DFT results

We ran DFT (LDA) on iodine replacing sulfur (site 3 of 3) in wurtzite-stannite Cu2S4SnZn (1 in 16) (remark: doubtful: it includes the strain energy of another functional's geometry) and found that its substitution energy is 1.2 eV.